Simulation summary

compound	space group	case	method	remark	result	observed
titanium dioxide	Fd-3m	-1.5% equibiaxial strain in (110)	DFT (PBE)	doubtful	hole conductivity effective mass (directional harmonic mean) 1.242 m0	unstrained TiO2 (anatase, I41/amd): hole mass 0.8 m_e
TiZrBa2O6	P4/mmm	-	DFT (PBE)	-	hole conductivity effective mass (directional harmonic mean) 1.280 m0	-
TiSi2O6	C2	-	DFT (r2SCAN)	-	hole conductivity effective mass (directional harmonic mean) 2.775 m0	-
MnCs4As2Cl12	R-3m	-	DFT (PBEsol)	-	hole conductivity effective mass (directional harmonic mean) 1.352 m0; maximum site-projected spin moment 4.201 μ_B; VRH shear modulus G 9.86 GPa; VRH-averaged elastic modulus E 24.70 GPa; single-crystal elastic constant C11 30.44 GPa; single-crystal elastic constant C12 9.78 GPa	-
InScY2N4	R-3m	+3% equibiaxial strain in (10-10)	DFT (r2SCAN)	-	hole conductivity effective mass (directional harmonic mean) 0.449 m0	-
β-BiI	C2/m	+3.6% biaxial strain in the (100) plane	PBE+D3(BJ)	doubtful: the gap is so narrow that the bands may be inverted	hole conductivity effective mass (directional harmonic mean) 0.177 m0	-
SnGeSi2O8	Cmm2	-3% equibiaxial strain in (001)	LAK	-	hole conductivity effective mass (directional harmonic mean) 1.375 m0; total energy per atom referenced to zero strain 26.14 meV/atom; mean in-plane normal stress in the tension-positive convention -15.44 GPa	-
zinc-blende GaN	F-43m	+2% biaxial strain in the (110) plane	DFT (LDA)	-	hole conductivity effective mass (directional harmonic mean) 0.339 m0; total energy per atom referenced to zero strain 11.53 meV/atom; mean in-plane normal stress in the tension-positive convention 8.289 GPa	unstrained GaN (P63mc): hole mass 0.6 m_e (density-of-states)